First-principles data

Crystal; Space group; Theory; Result
ZnCu2Sc6; No. 71; r2SCAN; "shortest Cu–Cu distance 2.36 Å; shortest Sc–Cu distance 2.61 Å; shortest Sc–Zn distance 2.82 Å"
SnCr2MnO6; No. 146; r2SCAN+U; "shortest Cr–O distance 1.97 Å; shortest Sn–O distance 2.03 Å; shortest Mn–O distance 2.09 Å"